First-principles data

Sc3Ti3N5 in Cm, dilute-limit Cu incorporation by r2SCAN -> heat of solution of Cu 3.23 eV, heat of solution of Cu at saturation 3.30 eV, change of volume by one atom of Cu -1.1 Å³, excess of the heat at saturation over that from the element 0.07 eV
full-Heusler Co2TiSi, dilute-limit Cu incorporation by r2SCAN -> heat of solution of Cu 0.22 eV, heat of solution of Cu at saturation 0.22 eV, change of volume by one atom of Cu -1.1 Å³, excess of the heat at saturation over that from the element 0.00 eV
Ta4W5 in I4/mmm, dilute-limit Cu incorporation by r2SCAN -> heat of solution of Cu 0.68 eV, heat of solution of Cu at saturation 0.68 eV, change of volume by one atom of Cu -2.3 Å³, excess of the heat at saturation over that from the element 0.00 eV
hexagonal vanadium diboride, dilute-limit Cu incorporation by r2SCAN -> heat of solution of Cu 1.28 eV, heat of solution of Cu at saturation 1.28 eV, change of volume by one atom of Cu 1.4 Å³, excess of the heat at saturation over that from the element 0.00 eV
Co8Ni in I4/mmm, dilute Cu solute by r2SCAN -> heat of solution of Cu 0.32 eV, heat of solution of Cu at saturation 0.32 eV, change of volume by one atom of Cu 0.9 Å³, excess of the heat at saturation over that from the element 0.00 eV
Nb4WSi3 in I4/mcm, dilute-limit Cu incorporation by r2SCAN -> heat of solution of Cu 0.39 eV, heat of solution of Cu at saturation 0.55 eV, change of volume by one atom of Cu -0.2 Å³, excess of the heat at saturation over that from the element 0.16 eV
epsilon-dititanium nitride, dilute-limit Cu incorporation by r2SCAN -> heat of solution of Cu 2.76 eV, heat of solution of Cu at saturation 2.93 eV, change of volume by one atom of Cu 16.2 Å³, excess of the heat at saturation over that from the element 0.17 eV
AlB2-type TiB2 in P6/mmm, dilute Cu solute by r2SCAN -> heat of solution of Cu 1.92 eV, heat of solution of Cu at saturation 1.92 eV, change of volume by one atom of Cu 0.4 Å³, excess of the heat at saturation over that from the element 0.00 eV
VW2Mo2 in I4/mmm, dilute-limit Cu incorporation by r2SCAN -> heat of solution of Cu 1.63 eV, heat of solution of Cu at saturation 1.63 eV, change of volume by one atom of Cu -0.8 Å³, excess of the heat at saturation over that from the element 0.00 eV
Ta6Mo5Pt in Immm, dilute-limit Cu incorporation by r2SCAN -> heat of solution of Cu 0.60 eV, heat of solution of Cu at saturation 0.60 eV, change of volume by one atom of Cu -2.2 Å³, excess of the heat at saturation over that from the element 0.00 eV
Sc2Ti4N5 in C2/m, dilute Cu solute by r2SCAN -> heat of solution of Cu 3.15 eV, heat of solution of Cu at saturation 3.23 eV, change of volume by one atom of Cu 10.3 Å³, excess of the heat at saturation over that from the element 0.07 eV
ScHf2ZrC2N2 in R-3m, dilute-limit Cu incorporation by r2SCAN -> heat of solution of Cu 2.81 eV, heat of solution of Cu at saturation 2.81 eV, change of volume by one atom of Cu 0.5 Å³, excess of the heat at saturation over that from the element 0.00 eV
HfTiWC3 in Imm2, dilute-limit Cu incorporation by r2SCAN -> heat of solution of Cu 2.47 eV, heat of solution of Cu at saturation 2.47 eV, change of volume by one atom of Cu 8.8 Å³, excess of the heat at saturation over that from the element 0.00 eV
Re2Si3 in I4/mmm, dilute-limit Cu incorporation by r2SCAN -> heat of solution of Cu 0.15 eV, heat of solution of Cu at saturation 0.15 eV, change of volume by one atom of Cu -0.5 Å³, excess of the heat at saturation over that from the element 0.00 eV
hP6-tungsten diboride, dilute-limit Cu incorporation by r2SCAN -> heat of solution of Cu 2.56 eV, heat of solution of Cu at saturation 2.56 eV, change of volume by one atom of Cu -2.1 Å³, excess of the heat at saturation over that from the element 0.00 eV
HfZrN2 in P63/mmc, dilute Cu solute by r2SCAN -> heat of solution of Cu 1.82 eV, heat of solution of Cu at saturation 1.82 eV, change of volume by one atom of Cu -2.2 Å³, excess of the heat at saturation over that from the element 0.00 eV